First-principles data

NiAgCu4 in #164 / EAM (force field) / cell volume per atom: 12.9 Å³/atom